DFT results

According to RPBE, monoclinic Mg3O4Zn (C2/c, monoclinic) has a total energy with respect to the C2/m configuration with 42% unlike-atom pairs of 0.042 meV atom⁻¹.